* bare non-crystalline InGaZnO4, surface In atom (bonded to 4 O, and to Cl of the adsorbate; 1.0 Å below the adsorbate-free surface's top heavy atom) beside intact adsorbed InCl3, adsorbate coverage of 0.86 per nm²: r2SCAN ΔSCF on r2SCAN+rVV10 geometries (remark: its lab check passed, but had no case like this; one small patch, and a learned potential made the glass; its calibration, in a metal, may not carry over) In 3d5/2 XPS binding energy referred to the vacuum level of the surface before adsorption and calibrated to a single measured peak 450.43 eV
* zinc-blende InP (F-43m), Bi on In's site, neutral: HSE06 (partly with r2SCAN force constants) + T-matrix and Boltzmann transport (remark: the same calculation in r2SCAN missed its lab check; from a small supercell, whose images affect the defect strongly) defect concentration giving ΔκL/κL,0 = −10% at 300 K 5.4e+17 cm⁻³, defect concentration giving ΔκL/κL,0 = −50% at 300 K 1.7e+19 cm⁻³